DFT results

Within SCAN+rVV10, Zr5Te4 [I4/m] (remark: doubtful: it includes the strain energy of another functional's geometry) is found to have an energy of formation of -0.94 eV per atom.